- Bi$_{2}$WO$_{6}$ (Cmce): rSCAN (remark: doubtful) hole mass (harmonic mean over directions) 1.920 m_e
- Al$_{2}$PAs (Pmm2): PW91 energy of formation -0.60 eV per atom
- Mo3ReS6Se2 (Cm): r2SCAN+D3(BJ) energy of formation -0.83 eV per atom
- RuSe$_{2}$ (Pnnm): GW (G0W0@PBE) computed smallest direct gap 1.046 eV
- Ga$_{6}$P$_{5}$As (P-4m2): HSE06@PBE computed smallest direct gap 2.165 eV
- CaPd2As2 (I4/mmm): DFT (PBE) density of states within about 0.2 eV of the Fermi level 0.391 states/eV per atom, Drude plasma energy (mean over directions) 4.828 eV, Drude plasma energy (in the basal plane) 4.246 eV, Drude plasma energy (along c) 5.819 eV, resistivity times mean free path, ρλ (mean over directions) 14.60 10⁻¹⁶ Ω m², resistivity times mean free path, ρλ (in the basal plane) 18.09 10⁻¹⁶ Ω m²
- Sc$_{2}$YN$_{3}$ (C2/m): revPBE (remark: doubtful: the gap is so narrow that the bands may be crossed or inverted) computed smallest direct gap 0.581 eV
- Hf$_{2}$ZrVO$_{8}$ (Cmmm), ε$_{biax}$ = -3.6% in the (001) plane, all other strains zero: DFT (r2SCAN) largest spin moment on one atom 0.973 μB, mean in-plane stress, positive in tension -21.39 GPa